r2SCAN+SOC gives RbSc(SeO4)2 (P-3, #147) a band gap Eg including spin-orbit coupling (r2SCAN) of 4.84 eV. r2SCAN+SOC gives Zr(SO4)2·4H2O (Fddd, #70) a band gap Eg including spin-orbit coupling (r2SCAN) of 4.57 eV. r2SCAN+SOC predicts that Tutton salt Tl2Mg(SeO4)2·6H2O has a band gap Eg including spin-orbit coupling (r2SCAN) of 4.42 eV. r2SCAN+SOC predicts that Na2Pd3S4 (Fddd, #70) has a band gap Eg including spin-orbit coupling (r2SCAN) of 0.80 eV. r2SCAN+SOC gives LaMoO4Br (Pc, #7) a band gap Eg including spin-orbit coupling (r2SCAN) of 2.27 eV. r2SCAN+SOC gives C12H17BrO2 (P-1) a band gap Eg including spin-orbit coupling (r2SCAN) of 3.12 eV. r2SCAN+SOC predicts that Ca2CeHfP4 (P2/m, #10) has a band gap Eg including spin-orbit coupling (r2SCAN) of 0.33 eV. r2SCAN+SOC gives C11H10N4 (P-1, #2) a band gap Eg including spin-orbit coupling (r2SCAN) of 3.02 eV. r2SCAN+SOC predicts that Rb2PBr5 (I4mm, #107) has a band gap Eg including spin-orbit coupling (r2SCAN) of 2.48 eV. r2SCAN+SOC gives Pd2SeBr2 (I41/amd, #141) a band gap Eg including spin-orbit coupling (r2SCAN) of 0.73 eV. As measured, ZnGa2Se4 (phase not stated) has a band gap of 2.2 eV (298 K, approximate value). r2SCAN+SOC predicts that ZnGa2Se4 (P-42m, #111) has a band gap Eg including spin-orbit coupling (r2SCAN) of 1.57 eV. r2SCAN+SOC gives K2NaIrBr6 (R-3, #148) a band gap Eg including spin-orbit coupling (r2SCAN) of 1.70 eV. r2SCAN+SOC predicts that Ba2ZnSc(BO3)3 (P-1, #2) has a band gap Eg including spin-orbit coupling (r2SCAN) of 4.80 eV. r2SCAN+SOC gives FrScPo2 (P63/mmc, #194) a band gap Eg including spin-orbit coupling (r2SCAN) of 0.18 eV. r2SCAN+SOC predicts that KCeAgS3 (Cmcm, #63) has a band gap Eg including spin-orbit coupling (r2SCAN) of 0.98 eV. r2SCAN+SOC predicts that Sr3BrCl5 (C2/m, #12) has a band gap Eg including spin-orbit coupling (r2SCAN) of 5.65 eV. r2SCAN+SOC predicts that Ac3Mg2VO9 (P-3m1, #164) has a band gap Eg including spin-orbit coupling (r2SCAN) of 1.39 eV. r2SCAN+SOC predicts that Na4Ga3Ge3O12Cl (P-43n, #218) has a band gap Eg including spin-orbit coupling (r2SCAN) of 4.27 eV. r2SCAN+SOC gives Rb2HgSnTe4 (I-42m, #121) a band gap Eg including spin-orbit coupling (r2SCAN) of 0.61 eV. r2SCAN+SOC predicts that TlCu2BrCl2 (P21/m, #11) has a band gap Eg including spin-orbit coupling (r2SCAN) of 1.97 eV. Measurements on BiNbO4 (phase not stated) find a band gap of 3.5 eV. r2SCAN+SOC predicts that BiNbO4 (C2, #5) has a band gap Eg including spin-orbit coupling (r2SCAN) of 2.76 eV. r2SCAN+SOC gives In2SnO5 (Pnma, #62) a band gap Eg including spin-orbit coupling (r2SCAN) of 1.60 eV. r2SCAN+SOC gives RbKYb2P2 (P4mm) a band gap Eg including spin-orbit coupling (r2SCAN) of 0.00 eV. r2SCAN+SOC predicts that KNaSb2O4 (C2, #5) has a band gap Eg including spin-orbit coupling (r2SCAN) of 2.37 eV. r2SCAN+SOC gives GaAsO3 (Cm, #8) a band gap Eg including spin-orbit coupling (r2SCAN) of 3.41 eV. r2SCAN+SOC gives LaTaN3 (C2/m, #12) a band gap Eg including spin-orbit coupling (r2SCAN) of 1.95 eV. r2SCAN+SOC gives LiTl2AlF6 (Fm-3m, #225) a band gap Eg including spin-orbit coupling (r2SCAN) of 4.62 eV. r2SCAN+SOC predicts that Tl2SbF5 (Cmcm, #63) has a band gap Eg including spin-orbit coupling (r2SCAN) of 3.63 eV. r2SCAN+SOC predicts that NaAgHfF6 (P-31c, #163) has a band gap Eg including spin-orbit coupling (r2SCAN) of 3.57 eV. r2SCAN+SOC gives KNH2SeO3 (P21/c, #14) a band gap Eg including spin-orbit coupling (r2SCAN) of 4.67 eV. As measured, Sc2O3 (Ia-3) has a band gap of 5.7 eV. r2SCAN+SOC predicts that Sc2O3 (R-3c) has a band gap Eg including spin-orbit coupling (r2SCAN) of 4.75 eV. r2SCAN+SOC predicts that SrHf7O15 (P-1) has a band gap Eg including spin-orbit coupling (r2SCAN) of 4.73 eV.